{"formula": "tetragonal SFMO", "sg": "#87", "measured": "density 5714 kg/m³ (tetragonal double perovskite)", "xc": "r²SCAN+U", "density [g cm⁻³]": 5.71, "density of states at the Fermi level [per eV per atom]": 0.11}
{"formula": "Li2ZnB2O5", "sg": "#8", "xc": "r2SCAN", "density [g cm⁻³]": 3.01, "E_hull (compound itself excluded from the hull) [meV/atom]": 46, "cohesion energy [eV per atom]": 5.45}
{"formula": "GdScWO6", "sg": "#150", "xc": "r²SCAN+U", "density [g cm⁻³]": 6.97, "E_hull (compound itself excluded from the hull) [meV/atom]": -5}
{"formula": "KCu6As3", "sg": "#8", "xc": "PBEsol", "density [g cm⁻³]": 5.81, "density of states at the Fermi level [per eV per atom]": 0.29}
{"formula": "nickel orthotellurate", "sg": "#1", "xc": "r²SCAN+U", "density [g cm⁻³]": 6.25, "E_hull (compound itself excluded from the hull) [meV/atom]": 31}
{"formula": "LaMgIO6", "sg": "#149", "xc": "PBE", "density [g cm⁻³]": 5.12, "E_hull (compound itself excluded from the hull) [meV/atom]": -106, "cohesion energy [eV per atom]": 4.68}
{"formula": "FeCoP", "sg": "P4/nmm", "xc": "r2SCAN", "density [g cm⁻³]": 7.20, "cohesion energy [eV per atom]": 4.64, "density of states at the Fermi level [per eV per atom]": 0.374}
{"formula": "PtSeS", "sg": "#62", "xc": "r²SCAN+rVV10", "density [g cm⁻³]": 8.03, "E_hull (compound itself excluded from the hull) [meV/atom]": 16, "cohesion energy [eV per atom]": 4.39}
{"formula": "zinc-blende copper(I) chloride", "measured": "density 4.139 g/cm³ (sphalerite, 298 K, X-ray density), cohesive energy 3.094 eV per atom", "xc": "r²SCAN+rVV10", "density [g cm⁻³]": 4.36, "E_hull (compound itself excluded from the hull) [meV/atom]": 55, "cohesion energy [eV per atom]": 3.30}
{"formula": "ThZrPt2Sn2", "sg": "#160", "xc": "r2SCAN", "density [g cm⁻³]": 11.01, "cohesion energy [eV per atom]": 6.06}
{"formula": "Pd2OCl2", "sg": "I41/amd", "xc": "r²SCAN+rVV10", "density [g cm⁻³]": 5.08, "E_hull (compound itself excluded from the hull) [meV/atom]": 40, "cohesion energy [eV per atom]": 3.50}
{"formula": "LaGa2Ge2", "sg": "#166", "case": "spin-paired calculation", "xc": "r2SCAN", "density [g cm⁻³]": 6.07, "cohesion energy [eV per atom]": 3.97, "density of states at the Fermi level [per eV per atom]": 0.219}
{"formula": "Pb2MgF6", "sg": "#41", "xc": "PBE", "density [g cm⁻³]": 6.82, "E_hull (compound itself excluded from the hull) [meV/atom]": 23, "cohesion energy [eV per atom]": 4.32}
{"formula": "VRh3", "sg": "#221", "xc": "r2SCAN", "density [g cm⁻³]": 11.11, "E_hull (compound itself excluded from the hull) [meV/atom]": 9, "cohesion energy [eV per atom]": 5.66, "density of states at the Fermi level [per eV per atom]": 0.52}
{"formula": "strontium chlorate", "sg": "#43", "measured": "density 3.152 g/cm³ (specific gravity)", "xc": "r²SCAN+rVV10", "density [g cm⁻³]": 3.13, "E_hull (compound itself excluded from the hull) [meV/atom]": 185, "cohesion energy [eV per atom]": 3.24}
{"formula": "lithium barium phosphate", "sg": "#82", "xc": "r2SCAN", "density [g cm⁻³]": 3.94, "E_hull (compound itself excluded from the hull) [meV/atom]": 26, "cohesion energy [eV per atom]": 5.53}
{"formula": "LiBeGe", "sg": "#187", "xc": "r2SCAN", "density [g cm⁻³]": 3.67, "E_hull (compound itself excluded from the hull) [meV/atom]": 70, "cohesion energy [eV per atom]": 3.22, "density of states at the Fermi level [per eV per atom]": 0.18}
{"formula": "La2NiN2", "sg": "#139", "xc": "r2SCAN", "density [g cm⁻³]": 7.11, "E_hull (compound itself excluded from the hull) [meV/atom]": -37, "cohesion energy [eV per atom]": 5.67, "density of states at the Fermi level [per eV per atom]": 0.18}
{"formula": "CoFeO2(OH)2", "sg": "Pm", "xc": "r²SCAN+rVV10", "density [g cm⁻³]": 4.98, "E_hull (compound itself excluded from the hull) [meV/atom]": 33, "cohesion energy [eV per atom]": 4.60}
{"formula": "Ba2MgP2", "sg": "Cmc21", "xc": "LAK", "density [g cm⁻³]": 3.84, "E_hull (compound itself excluded from the hull) [meV/atom]": 16}
{"formula": "mercury", "sg": "#194", "case": "spin-paired calculation", "measured": "Hg (rhombohedral, R-3m): density 14.2 g/cm³ (220 K); Hg (solid, R-3m): cohesive energy 65 kJ/mol", "xc": "r2SCAN", "density [g cm⁻³]": 11.87, "cohesion energy [eV per atom]": 0.47, "density of states at the Fermi level [per eV per atom]": 0.041}
{"formula": "ClO2", "sg": "P-1", "xc": "r²SCAN+D4", "density [g cm⁻³]": 2.20}
{"formula": "Ca3BeON2", "sg": "#123", "xc": "r2SCAN", "density [g cm⁻³]": 2.89, "E_hull (compound itself excluded from the hull) [meV/atom]": 10, "cohesion energy [eV per atom]": 4.94}
{"formula": "copper diphosphide", "sg": "#14", "measured": "density 4.2 g/cm³ (CuP2 type, 298 K)", "xc": "r2SCAN", "density [g cm⁻³]": 4.36, "E_hull (compound itself excluded from the hull) [meV/atom]": -22, "cohesion energy [eV per atom]": 3.73}